compound & symmetry & case & measured & method & result \\
\hline
Ti$_9$MnO$_{20}$ & C2/m, monoclinic & - & - & PBE+U & unit-cell edge length a 13.56 angstrom; unit-cell parameter b 6.546 angstrom; lattice parameter c 7.203 angstrom; β angle of the conventional unit cell 94.60 deg \\
ScGe$_2$SbTe$_5$ & P3m1, trigonal & (0001) biaxial strain, ε = +3% & - & rev-vdW-DF2 & unit-cell edge length a 4.340 angstrom; lattice parameter c 16.65 angstrom; crystallographic density D$_x$ 5.810 g cm⁻³; nearest-neighbor distance averaged over all atoms 2.963 angstrom; shortest Te nearest-neighbour distance 2.914 angstrom; distance from Te to its farthest first-shell neighbor 3.277 angstrom \\
YNbO$_4$ & P2/c, monoclinic & (001) biaxial strain, ε = +2.4% & unstrained YNbO4 (β-fergusonite, C2/c): density 5.57 g/cm³ (calculated from cell) & PBEsol & unit-cell edge length a 5.213 angstrom; unit-cell parameter b 5.526 angstrom; lattice parameter c 5.198 angstrom; crystallographic density D$_x$ 5.488 g cm⁻³; nearest-neighbor distance averaged over all atoms 1.975 angstrom; shortest Y nearest-neighbour distance 2.277 angstrom \\
SiO2 & P6222 & +0.5% uniaxial strain along [0001] & unstrained SiO2 (β-quartz, P6222): a = 5.01, c = 5.47 Å (high-temperature phase), density 2.533 g/cm³ & PBE & unit-cell edge length a 5.097 angstrom; lattice parameter c 5.616 angstrom; crystallographic density D$_x$ 2.369 g cm⁻³; nearest-neighbor distance averaged over all atoms 1.623 angstrom; shortest O nearest-neighbour distance 1.623 angstrom; distance from O to its farthest first-shell neighbor 1.623 angstrom \\
TaCl$_2$Br$_2$ & Cm, monoclinic & pressurized to 3 GPa & - & PBE+D3(BJ) & unit-cell edge length a 11.52 angstrom; unit-cell parameter b 6.828 angstrom; lattice parameter c 8.153 angstrom; crystallographic density D$_x$ 5.754 g cm⁻³; nearest-neighbor distance averaged over all atoms 2.426 angstrom; mean distance between the tantalum site and the 6 closest atoms 2.480 angstrom \\
TaMoS$_4$ & - & ultrathin sheet & - & PBEsol & unit-cell edge length a 3.232 angstrom; unit-cell parameter b 5.609 angstrom; nearest-neighbor distance averaged over all atoms 2.414 angstrom; height difference Δz between the highest and lowest atoms 3.112 angstrom \\
chalcopyrite CuAlS$_2$ & - & +2% [001] uniaxial strain & unstrained CuAlS2 (chalcopyrite, I-42d): a = 5.334, c = 10.444 Å, density 3.47 g/cm³ & PBE & unit-cell edge length a 5.308 angstrom; lattice parameter c 10.78 angstrom; crystallographic density D$_x$ 3.382 g cm⁻³; nearest-neighbor distance averaged over all atoms 2.300 angstrom; shortest Al nearest-neighbour distance 2.289 angstrom; distance from Al to its farthest first-shell neighbor 2.289 angstrom \\
InAlNSb & P3m1, trigonal & - & - & PBEsol & unit-cell edge length a 3.874 angstrom; lattice parameter c 6.554 angstrom; crystallographic density D$_x$ 5.410 g cm⁻³; nearest-neighbor distance averaged over all atoms 2.155 angstrom \\
ordered ZnS$_{0.5}$Te$_{0.5}$ & P3m1, trigonal & - & - & PBEsol & unit-cell edge length a 4.036 angstrom; lattice parameter c 6.645 angstrom; crystallographic density D$_x$ 5.146 g cm⁻³; nearest-neighbor distance averaged over all atoms 2.399 angstrom \\
Ta$_2$Mo$_2$Co$_{11}$Ni & Amm2, orthorhombic & (001) biaxial strain, ε = -1.5% & - & PBEsol & unit-cell edge length a 8.016 angstrom; unit-cell parameter b 5.003 angstrom; lattice parameter c 8.867 angstrom; crystallographic density D$_x$ 11.77 g cm⁻³; nearest-neighbor distance averaged over all atoms 2.432 angstrom; shortest Ta nearest-neighbour distance 2.502 angstrom \\
Ti$_3$MoN$_2$ & Imm2, orthorhombic & (100) biaxial strain, ε = -1% & - & r2SCAN & unit-cell edge length a 4.211 angstrom; unit-cell parameter b 4.134 angstrom; lattice parameter c 8.510 angstrom; crystallographic density D$_x$ 5.998 g cm⁻³; nearest-neighbor distance averaged over all atoms 2.021 angstrom; shortest Ti nearest-neighbour distance 1.977 angstrom \\
PbGe4 & I-4m2 & +2.4% biaxial strain in the (001) plane & - & PBEsol & unit-cell edge length a 4.280 angstrom; lattice parameter c 29.30 angstrom; crystallographic density D$_x$ 6.159 g cm⁻³; nearest-neighbor distance averaged over all atoms 2.560 angstrom; shortest Pb nearest-neighbour distance 2.700 angstrom; distance from Pb to its farthest first-shell neighbor 2.702 angstrom \\
ordered Ge$_{0.75}$Si$_{0.25}$ & P$\bar{3}$m1, trigonal & - & - & PBE & unit-cell edge length a 4.011 angstrom; lattice parameter c 13.17 angstrom; crystallographic density D$_x$ 4.450 g cm⁻³; nearest-neighbor distance averaged over all atoms 2.453 angstrom \\
ordered Hf$_{0.5}$Zr$_{0.25}$Ti$_{0.25}$O$_2$ & I$\bar{4}$2m, tetragonal & (001) biaxial strain, ε = +3% & - & PBE & unit-cell edge length a 5.197 angstrom; lattice parameter c 10.33 angstrom; crystallographic density D$_x$ 7.426 g cm⁻³; nearest-neighbor distance averaged over all atoms 2.013 angstrom; shortest Ti nearest-neighbour distance 1.880 angstrom; distance from Ti to its farthest first-shell neighbor 1.880 angstrom \\
AlB2-type YB$_2$ & P6/mmm, hexagonal & -1.5% [1$\bar{1}$00] uniaxial strain & unstrained YB2 (AlB2 type, P6/mmm): a = 3.304, c = 3.846 Å, density 5.07 g/cm³ (X-ray density) & PBEsol & unit-cell edge length a 3.236 angstrom; lattice parameter c 3.830 angstrom; crystallographic density D$_x$ 5.241 g cm⁻³; nearest-neighbor distance averaged over all atoms 2.127 angstrom; shortest B nearest-neighbour distance 1.854 angstrom; distance from B to its farthest first-shell neighbor 1.887 angstrom \\
PtPd5Ge2Si & Pm & -2% uniaxial strain along [100] & - & PBE & unit-cell edge length a 6.508 angstrom; unit-cell parameter b 3.594 angstrom; lattice parameter c 6.660 angstrom; crystallographic density D$_x$ 10.93 g cm⁻³; nearest-neighbor distance averaged over all atoms 2.492 angstrom; shortest Si nearest-neighbour distance 2.448 angstrom \\